First-principles data

Compound & Space group & Case & Method & Remark & Result \\
\hline
Cd$_{2}$SnFe$_{3}$ & P4/mmm & - & LDA & doubtful: it relaxed to a cell whose proportions differ from the given one's by over 8% & elastic stiffness coefficient c$_{44}$ 98.56 GPa; maximum atom-resolved spin moment 2.406 μ_B; spin-orbit-induced magnetic anisotropy energy (positive for an easy axis) 0.106 meV per atom; K$_{u}$ 1.179 MJ/m³; orbital magnetic moment of the most magnetic element 0.087 μ_B \\
Sn$_{5}$ZrN$_{8}$ & R$\bar{3}$m & - & PET-OMat-S (machine-learned potential) & - & elastic stiffness coefficient c$_{44}$ 87.09 GPa; ν$_{H}$ 0.250; longitudinal wave velocity of the polycrystalline aggregate 6.457 km/s; transverse sound velocity v$_{t}$ of the polycrystalline aggregate 3.726 km/s; elastic-constant Debye temperature T$_{D}$ 514.7 K \\
Ti$_{4}$MoN$_{5}$ & I4/mmm & - & SevenNet-0 (machine-learned potential) & - & elastic stiffness coefficient c$_{44}$ 60.97 GPa; ν$_{H}$ 0.330; longitudinal wave velocity of the polycrystalline aggregate 8.254 km/s; transverse sound velocity v$_{t}$ of the polycrystalline aggregate 4.157 km/s; elastic-constant Debye temperature T$_{D}$ 650.1 K \\
Al$_{6}$CrHf & P4/mmm & - & r2SCAN & doubtful & elastic stiffness coefficient c$_{44}$ 98.50 GPa; orbital magnetic moment of the most magnetic element 0.002 μ_B; ν$_{H}$ 0.171; longitudinal wave velocity of the polycrystalline aggregate 6.693 km/s; transverse sound velocity v$_{t}$ of the polycrystalline aggregate 4.218 km/s; elastic-constant Debye temperature T$_{D}$ 550.2 K \\
Sr2MgS3 & P-3m1 & - & PET-OMAD-S (machine-learned potential) & - & elastic stiffness coefficient c$_{44}$ 40.19 GPa; ν$_{H}$ 0.268; longitudinal wave velocity of the polycrystalline aggregate 5.356 km/s; transverse sound velocity v$_{t}$ of the polycrystalline aggregate 3.015 km/s; elastic-constant Debye temperature T$_{D}$ 350.0 K \\
Li2BaCrO4 & I-42m & on the lattice of Li2SrCrO4 & LC-ωPBE & - & elastic stiffness coefficient c$_{44}$ 15.32 GPa; maximum atom-resolved spin moment 1.597 μ_B; ν$_{H}$ 0.385; longitudinal wave velocity of the polycrystalline aggregate 6.096 km/s; transverse sound velocity v$_{t}$ of the polycrystalline aggregate 2.637 km/s; elastic-constant Debye temperature T$_{D}$ 390.7 K \\
zinc metasilicate (ZnSiO$_{3}$) & R$\bar{3}$c & - & MACE-MPA-0 (machine-learned potential) & - & elastic stiffness coefficient c$_{44}$ 110.3 GPa; ν$_{H}$ 0.262; longitudinal wave velocity of the polycrystalline aggregate 8.642 km/s; transverse sound velocity v$_{t}$ of the polycrystalline aggregate 4.911 km/s; elastic-constant Debye temperature T$_{D}$ 790.3 K \\
In$_{4}$NPAs$_{2}$ & P$\bar{4}$m2 & - & PET-MAD-S 1.6 (machine-learned potential) & - & elastic stiffness coefficient c$_{44}$ 40.96 GPa; ν$_{H}$ 0.307; empirically estimated Vickers hardness 4.853 GPa; longitudinal wave velocity of the polycrystalline aggregate 4.511 km/s; transverse sound velocity v$_{t}$ of the polycrystalline aggregate 2.382 km/s; elastic-constant Debye temperature T$_{D}$ 275.0 K \\
Ir$_{6}$CrTa & P4/mmm & - & MACE-MPA-0 (machine-learned potential) & - & elastic stiffness coefficient c$_{44}$ 256.2 GPa; ν$_{H}$ 0.242; longitudinal wave velocity of the polycrystalline aggregate 5.750 km/s; transverse sound velocity v$_{t}$ of the polycrystalline aggregate 3.355 km/s; elastic-constant Debye temperature T$_{D}$ 452.6 K \\
Hg2Cd6S7Se & P3m1 & - & SevenNet-0 (machine-learned potential) & - & elastic stiffness coefficient c$_{44}$ 10.75 GPa; ν$_{H}$ 0.381; longitudinal wave velocity of the polycrystalline aggregate 3.503 km/s; transverse sound velocity v$_{t}$ of the polycrystalline aggregate 1.535 km/s; elastic-constant Debye temperature T$_{D}$ 172.1 K \\
ZrMoNi2Ge4 & P4mm & - & SevenNet-l3i5 (machine-learned potential) & doubtful: it relaxed to a cell whose proportions differ from the given one's by over 8% & elastic stiffness coefficient c$_{44}$ 62.70 GPa; ν$_{H}$ 0.329; longitudinal wave velocity of the polycrystalline aggregate 5.104 km/s; transverse sound velocity v$_{t}$ of the polycrystalline aggregate 2.578 km/s; elastic-constant Debye temperature T$_{D}$ 346.4 K \\
In4Ga2P5As & P3m1 & - & GFN1-xTB (tight binding) & - & elastic stiffness coefficient c$_{44}$ 24.67 GPa; ν$_{H}$ 0.322; empirically estimated Vickers hardness 4.072 GPa; longitudinal wave velocity of the polycrystalline aggregate 4.729 km/s; transverse sound velocity v$_{t}$ of the polycrystalline aggregate 2.425 km/s; elastic-constant Debye temperature T$_{D}$ 276.6 K \\
half-Heusler TiNiGe & F-43m & - & LDA & - & elastic stiffness coefficient c$_{44}$ 105.1 GPa; ν$_{H}$ 0.268; longitudinal wave velocity of the polycrystalline aggregate 6.567 km/s; transverse sound velocity v$_{t}$ of the polycrystalline aggregate 3.696 km/s; elastic-constant Debye temperature T$_{D}$ 507.1 K \\
ZrRhGa & P-62m & - & SevenNet-l3i5 (machine-learned potential) & - & elastic stiffness coefficient c$_{44}$ 27.25 GPa; ν$_{H}$ 0.428; longitudinal wave velocity of the polycrystalline aggregate 4.516 km/s; transverse sound velocity v$_{t}$ of the polycrystalline aggregate 1.606 km/s; elastic-constant Debye temperature T$_{D}$ 210.6 K \\
Ir$_{3}$MoHf$_{4}$ & I4/mmm & - & PET-OMat-S (machine-learned potential) & - & elastic stiffness coefficient c$_{44}$ 75.52 GPa; ν$_{H}$ 0.337; longitudinal wave velocity of the polycrystalline aggregate 4.244 km/s; transverse sound velocity v$_{t}$ of the polycrystalline aggregate 2.104 km/s; elastic-constant Debye temperature T$_{D}$ 270.3 K \\
Ni$_{3}$Ti & I4/mmm & - & PET-OMat-S (machine-learned potential) & - & elastic stiffness coefficient c$_{44}$ 113.2 GPa; ν$_{H}$ 0.311; longitudinal wave velocity of the polycrystalline aggregate 6.083 km/s; transverse sound velocity v$_{t}$ of the polycrystalline aggregate 3.183 km/s; elastic-constant Debye temperature T$_{D}$ 466.6 K \\